* ZrC [Fm-3m], Pt migration by the vacancy mechanism, on C's site, paired with a vacancy of C: RPBE on r²SCAN geometries (remark: not checked against measurements; activation energies built on it missed their lab check) migration energy for three-dimensional diffusion 3.15 eV, maximum saddle-point energy of the dopant-moving jumps, with the lowest dopant–vacancy pair as zero 1.70 eV
* Ta₂C [P3̄m1, trigonal], niobium interstitial migration: optB86b-vdW on r²SCAN geometries (remark: not checked against measurements; a lower, disordered structure isn't counted) migration energy in the (001) plane 2.75 eV, migration energy for three-dimensional diffusion 3.08 eV, highest saddle-point energy along the Nb diffusion path relative to bulk Nb 10.62 eV
* WSi2 [I4/mmm], Si vacancy: RPBE (remark: the same calculation in r2SCAN missed its lab check on diffusion in compounds) activation energy for migration within the ab plane 0.62 eV, migration barrier along c 1.12 eV
* Ta₂AlC [P6₃/mmc, hexagonal], germanium interstitial migration: PBEsol on r²SCAN geometries (remark: not checked against measurements) migration energy in the (001) plane 0.21 eV, upper bound on the 3D migration barrier 7.67 eV, highest saddle-point energy along the Ge diffusion path relative to bulk Ge 2.38 eV
* diffusion of the interstitial F along the coincidence interface of tetragonal WSi2(110) with Ti-terminated TiN(111), matched at 4:9 surface cells, rotated by 0.2°, TiN strained by 1.2% and 0.4%: DFT (PBEsol) (remark: the same calculation in r2SCAN missed its lab check; an idealized interface) activation energy for migration along [1̄11] 1.49 eV, in-plane hopping barrier perpendicular to [1̄11] 1.49 eV, minimum migration barrier over directions, relative to the bulk value 1.20 eV, migration barrier in the easiest direction minus the bulk's, plus the segregation energy -3.13 eV
* diffusion of the interstitial B in bulk C54 TiSi2: DFT (PBEsol) (remark: the same calculation in r2SCAN missed its lab check) migration energy barrier 1.75 eV
* Re [P6₃/mmc, hexagonal], germanium diffusion by exchange with a vacancy, on Re's site, paired with a vacancy of Re: r2SCAN meta-GGA (remark: not checked against measurements) migration energy for three-dimensional diffusion 1.76 eV, maximum saddle-point energy of the dopant-moving jumps, with the lowest dopant–vacancy pair as zero 0.86 eV, solute–vacancy binding energy (positive = attractive) 0.38 eV
* Ta₅N₆ [P6₃/mcm, hexagonal], cadmium interstitial migration: r2SCAN meta-GGA (remark: not checked against measurements; the ideal crystal is unstable in this method; may be a little too low, as the path may rely on the cell's periodic images) migration energy in the (001) plane 4.38 eV, upper bound on the 3D migration barrier 8.75 eV, highest saddle-point energy along the Cd diffusion path relative to bulk Cd 8.66 eV
* wurtzite BeO [P6₃mc, hexagonal], beryllium-vacancy-assisted migration of beryllium-site gallium, path: the lowest for long-range travel within one plane, charge -1: r2SCAN meta-GGA (remark: not checked against measurements) E_m 1.84 eV
* diffusion of the interstitial F in bulk CsCl-type IrAl: RPBE (remark: not checked against measurements) migration energy barrier 0.40 eV
* Ni₂Si [Pnma, orthorhombic], lanthanum diffusion by exchange with a vacancy, on Ni's site, paired with a vacancy of Ni, axes b < a < c: optB86b-vdW on r²SCAN geometries (remark: not checked against measurements; the whole cell distorts, so it may depend on the cell's size; activation energies built on it missed their lab check) E_m along [010] 2.15 eV, upper bound on the 3D migration barrier 2.25 eV, maximum saddle-point energy of the dopant-moving jumps, with the lowest dopant–vacancy pair as zero 2.13 eV
* AuAl₂ [Fm3̄m, cubic], hafnium diffusion by exchange with a vacancy, on Al's site, paired with a vacancy of Al: RPBE on r²SCAN geometries (remark: not checked against measurements; activation energies built on it missed their lab check) migration energy for three-dimensional diffusion 0.78 eV, maximum saddle-point energy of the dopant-moving jumps, with the lowest dopant–vacancy pair as zero 0.65 eV
* RhAl [Pm-3m], Ge migration by the vacancy mechanism, on Rh's site, paired with a vacancy of Rh: optB86b-vdW on r²SCAN geometries (remark: not checked against measurements; an upper bound; activation energies built on it missed their lab check) migration energy for three-dimensional diffusion 3.19 eV, maximum saddle-point energy of the dopant-moving jumps, with the lowest dopant–vacancy pair as zero 0.97 eV
* Nb₄N₃ [I4/mmm, tetragonal], iridium interstitial migration: PBEsol on r²SCAN geometries (remark: not checked against measurements) migration energy in the (001) plane 3.36 eV, upper bound on the 3D migration barrier 4.25 eV, highest saddle-point energy along the Ir diffusion path relative to bulk Ir 8.06 eV
* diffusion of the pair of substitutional Ta and a vacancy on Al sites along the Σ3 (112)[1-10] symmetric tilt grain boundary in L12 Al3Sc: DFT (PBEsol) (remark: not checked against measurements) activation energy for migration along [11̄0] 2.51 eV, activation energy for migration along [111̄] 2.51 eV, minimum migration barrier over directions, relative to the bulk value 1.01 eV, migration barrier in the easiest direction minus the bulk's, plus the segregation energy -0.47 eV
* diffusion of the pair of substitutional As and a vacancy on Si sites along the Σ5 (001) twist grain boundary in diamond-cubic Si, charge 0: r2SCAN meta-GGA (remark: not checked against measurements; the saddle's electronic state is unsure) activation energy for migration along [310] 2.19 eV, minimum migration barrier over directions, relative to the bulk value 1.05 eV, migration barrier in the easiest direction minus the bulk's, plus the segregation energy -1.00 eV
* ZrB2 [P6/mmm], Sn migration by the interstitial mechanism: PBEsol on r²SCAN geometries (remark: not checked against measurements; a lower path may be missing) migration energy in the (001) plane 3.79 eV, upper bound on the 3D migration barrier 6.26 eV, interstitial migration energy E_m along a path that never takes a substitutional site 1.97 eV
* TiSi [Pnma, orthorhombic], antimony diffusion by exchange with a vacancy, on Si's site, paired with a vacancy of Si, axes b < c < a: r2SCAN meta-GGA (remark: not checked against measurements; activation energies built on it missed their lab check) E_m along [010] 3.94 eV, upper bound on the 3D migration barrier 4.21 eV, maximum saddle-point energy of the dopant-moving jumps, with the lowest dopant–vacancy pair as zero 0.53 eV
* diffusion of the interstitial H in bulk tetragonal MoSi2: r²SCAN+rVV10 (remark: the same calculation in r2SCAN missed its lab check) migration energy barrier 0.37 eV
* NbN [P6̄m2, hexagonal], iridium diffusion by exchange with a vacancy, on N's site, paired with a vacancy of N: RPBE on r²SCAN geometries (remark: not checked against measurements; activation energies built on it missed their lab check) migration energy in the (001) plane 3.14 eV, upper bound on the 3D migration barrier 3.74 eV, maximum saddle-point energy of the dopant-moving jumps, with the lowest dopant–vacancy pair as zero 3.14 eV
* Ti₂N [P4₂/mnm, tetragonal], rhenium diffusion by exchange with a vacancy, on Ti's site, paired with a vacancy of Ti: PBEsol on r²SCAN geometries (remark: not checked against measurements; activation energies built on it missed their lab check) migration energy for three-dimensional diffusion 3.69 eV, maximum saddle-point energy of the dopant-moving jumps, with the lowest dopant–vacancy pair as zero 3.69 eV
* TiC [Fm3̄m, cubic], germanium interstitial migration: optB86b-vdW on r²SCAN geometries (remark: not checked against measurements) migration energy for three-dimensional diffusion 3.83 eV, highest saddle-point energy along the Ge diffusion path relative to bulk Ge 9.88 eV, relative energy of the true interstitial configuration, referenced to the most stable configuration with the atom on a host site 1.79 eV, interstitial migration energy E_m along a path that never takes a substitutional site 2.04 eV
* diffusion of the interstitial B along the Σ5 (310)[001] symmetric tilt grain boundary in fluorite NiSi2: r2SCAN meta-GGA (remark: not checked against measurements; a path might leave an antisite behind) activation energy for migration along [13̄0] 2.11 eV
* diffusion of the O self-interstitial along the (210) twin boundary in monoclinic HfO2, charge -2: DFT (PBEsol) (remark: the same calculation in r2SCAN missed its lab check; no finite-size charge correction; the two grains differ in potential) activation energy for migration along [001] 1.18 eV, in-plane hopping barrier perpendicular to [001] 1.85 eV, minimum migration barrier over directions, relative to the bulk value 0.96 eV